Within HSE06, the Ge vacancy in ordered GeTe0.5Se0.5 (space group R3m) (site 3a at 0 0 0.17) is found to have a (0/1−) level relative to the valence band maximum of 0.01 eV, a (0/1−) level's depth below the conduction band minimum of 0.44 eV, a (1−/2−) level relative to the valence band maximum of 0.04 eV and a (1−/2−) level's depth below the conduction band minimum of 0.41 eV.
Within DD-RSH-CAM, the Na interstitial in alpha-quartz silica (space group P3221) (remark: further charges may be stable) is found to have a (1+/0) level relative to the valence band maximum of 9.74 eV and a (1+/0) level's depth below the conduction band minimum of 1.20 eV.
The Se vacancy in ordered WSe0.5S1.5 (space group Pm) was studied in r2SCAN+rVV10 with HSE06 band edges, where its (0/1−) level relative to the valence band maximum equals 1.04 eV and its (0/1−) level's depth below the conduction band minimum equals 0.50 eV.
Within HSE06, the H interstitial in ordered Hg0.5Cd0.5S (space group Pna21) is found to have a (1+/0) level relative to the valence band maximum of 1.32 eV and a (1+/0) level's depth below the conduction band minimum of 0.00 eV.
Within HSE06, the N vacancy in monoclinic lithium boron nitride (site 4e at 0.49 0.2 0.13) (remark: further charges may be stable) is found to have a (1+/0) level relative to the valence band maximum of 3.50 eV, a (1+/0) level's depth below the conduction band minimum of 1.20 eV, a (0/1−) level relative to the valence band maximum of 4.16 eV and a (0/1−) level's depth below the conduction band minimum of 0.54 eV.
Within r2SCAN with HSE06 band edges, Ba vacancy in NaBa3TaO6 (space group R-3c) is found to have a (1−/2−) level relative to the valence band maximum of 1.30 eV and a (1−/2−) level's depth below the conduction band minimum of 3.62 eV.
Within r2SCAN with HSE06 band edges, Sr on Na's site in NaBH4 (space group P42/nmc) is found to have a (1+/0) level relative to the valence band maximum of 6.46 eV, a (1+/0) level's depth below the conduction band minimum of 1.16 eV, a (0/1−) level relative to the valence band maximum of 7.11 eV and a (0/1−) level's depth below the conduction band minimum of 0.51 eV.
Cl substituting for O in Ba2Ti4O9F2 (space group C2/m) (site 2a at 0 0 0) was studied in r2SCAN with HSE06 band edges (remark: further charges may be stable), where its (1+/0) level relative to the valence band maximum equals 3.62 eV and its (1+/0) level's depth below the conduction band minimum equals 0.49 eV.
Within HSE06, the Cu interstitial in α-alumina (space group R-3c) is found to have a (3+/2+) level relative to the valence band maximum of 0.71 eV, a (3+/2+) level's depth below the conduction band minimum of 7.39 eV, a (2+/1+) level relative to the valence band maximum of 2.76 eV and a (2+/1+) level's depth below the conduction band minimum of 5.34 eV.
The O vacancy in Li2HPO3·H2O (space group P21/c) was studied in HSE06, where its (2+/0) level relative to the valence band maximum equals 2.81 eV, its (2+/0) level's depth below the conduction band minimum equals 5.11 eV, its (0/2−) level relative to the valence band maximum equals 5.98 eV and its (0/2−) level's depth below the conduction band minimum equals 1.93 eV.
Within r2SCAN, Ga substituting for Hf adjacent to Y substituting for Hf in ordered Hf0.5Zr0.5O2 (space group Pc) (an ordered alloy) is found to have a (1−/2−) level relative to the valence band maximum of 0.45 eV.
Within r2SCAN with HSE06 band edges, Sb substituting for Al in aluminum nitride is found to have a (2+/1+) level relative to the valence band maximum of 3.20 eV, a (2+/1+) level's depth below the conduction band minimum of 2.40 eV, a (1+/0) level relative to the valence band maximum of 3.35 eV, a (1+/0) level's depth below the conduction band minimum of 2.24 eV, a (0/1−) level relative to the valence band maximum of 4.83 eV and a (0/1−) level's depth below the conduction band minimum of 0.77 eV.
Cl substituting for O adjacent to Mg substituting for Cu in cuprite (cuprous oxide) was studied in HSE06 (remark: Cl_O–Mg_Cu can rearrange into a lower defect), where its (2+/1+) level relative to the valence band maximum equals 0.70 eV and its (2+/1+) level's depth below the conduction band minimum equals 1.33 eV.
Within r2SCAN with HSE06 band edges, O substituting for Te in Nb3Sb2Te5 (space group I-43m) (site 12d at 0.25 0.5 0) is found to have a (1+/0) level relative to the valence band maximum of 0.42 eV, a (1+/0) level's depth below the conduction band minimum of 0.83 eV, a (0/1−) level relative to the valence band maximum of 0.85 eV, a (0/1−) level's depth below the conduction band minimum of 0.40 eV, a (1−/2−) level relative to the valence band maximum of 1.20 eV and a (1−/2−) level's depth below the conduction band minimum of 0.05 eV.
Within r2SCAN with HSE06 band edges, interstitial S in sodium thioarsenite (space group P213) (remark: further charges may be stable) is found to have a (2+/1+) level relative to the valence band maximum of 0.35 eV, a (2+/1+) level's depth below the conduction band minimum of 3.08 eV, a (1+/0) level relative to the valence band maximum of 0.52 eV, a (1+/0) level's depth below the conduction band minimum of 2.91 eV, a (0/2−) level relative to the valence band maximum of 2.67 eV and a (0/2−) level's depth below the conduction band minimum of 0.77 eV.
Within r2SCAN+rVV10 with HSE06 band edges, the In vacancy in AgMg2InSe4 (space group I-42m) (remark: further charges may be stable) is found to have a (2+/1+) level relative to the valence band maximum of 0.42 eV, a (2+/1+) level's depth below the conduction band minimum of 1.80 eV, a (1+/0) level relative to the valence band maximum of 0.56 eV, a (1+/0) level's depth below the conduction band minimum of 1.65 eV, a (0/1−) level relative to the valence band maximum of 1.20 eV and a (0/1−) level's depth below the conduction band minimum of 1.01 eV.
The Ga vacancy in Ag2GaBSe4 (space group I-4) was studied in HSE06, where its (2−/3−) level relative to the valence band maximum equals 1.14 eV and its (2−/3−) level's depth below the conduction band minimum equals 0.79 eV.
Within r2SCAN with HSE06 band edges, Mg substituting for Y in Y2OS2 (space group P21/c) (site 4e at 0.08 0.14 0.32) (remark: further charges may be stable) is found to have a (0/1−) level relative to the valence band maximum of 0.45 eV and a (0/1−) level's depth below the conduction band minimum of 3.14 eV.
Sb substituting for Se in BiRuSe (space group P21/c) was studied in HSE06, where its (0/1−) level relative to the valence band maximum equals 0.00 eV and its (0/1−) level's depth below the conduction band minimum equals 0.94 eV.
Ir on Mo's site in 2H-MoS2 (space group P63/mmc) was studied in DD-RSH-CAM (remark: further charges may be stable), where its (1+/0) level relative to the valence band maximum equals 0.47 eV, its (1+/0) level's depth below the conduction band minimum equals 1.01 eV, its (0/1−) level relative to the valence band maximum equals 0.83 eV and its (0/1−) level's depth below the conduction band minimum equals 0.65 eV.
Within HSE06, Al on Ge's site in Na4GeO4 (space group P-1) (remark: further charges may be stable) is found to have a (1+/0) level relative to the valence band maximum of 0.40 eV, a (1+/0) level's depth below the conduction band minimum of 4.26 eV, a (0/1−) level relative to the valence band maximum of 1.72 eV and a (0/1−) level's depth below the conduction band minimum of 2.94 eV.
Within r2SCAN with HSE06 band edges, C substituting for O in SnTaO3 (space group C2) (site 4c at 0.14 0.03 0.33) is found to have a (2+/1+) level relative to the valence band maximum of 0.06 eV, a (2+/1+) level's depth below the conduction band minimum of 0.00 eV, a (1+/0) level relative to the valence band maximum of 0.06 eV and a (1+/0) level's depth below the conduction band minimum of 0.00 eV.
The N vacancy in BaSi6N8 (space group Imm2) (site 4c at 0.22 0 0.54) was studied in DD-RSH-CAM, where its (2+/1+) level relative to the valence band maximum equals 0.66 eV, its (2+/1+) level's depth below the conduction band minimum equals 4.74 eV, its (1+/0) level relative to the valence band maximum equals 3.95 eV, its (1+/0) level's depth below the conduction band minimum equals 1.45 eV, its (0/1−) level relative to the valence band maximum equals 4.34 eV and its (0/1−) level's depth below the conduction band minimum equals 1.06 eV.
Within DD-RSH-CAM, Li substituting for Cd in chalcopyrite CdSiSb2 is found to have a (0/1−) level relative to the valence band maximum of 0.01 eV and a (0/1−) level's depth below the conduction band minimum of 0.93 eV.